At the HSE06 on r²SCAN geometries level, an O atom (bonded to 2 In and 1 Ga; 2.18 Å from the defect) at an O vacancy (charge 0; the missing O was bonded to 1 In, 1 Ga and 1 Zn; nearest metals Ga at 1.4 Å, Zn at 1.8 Å, In at 2.2 Å, Zn at 3.0 Å and In at 3.5 Å) in amorphous InGaZnO4 of low density (5.24 g/cm³) (remark: such values missed their lab check; a learned potential made the glass) shows a quadrupole coupling C_Q of ¹⁷O of 4.06 MHz.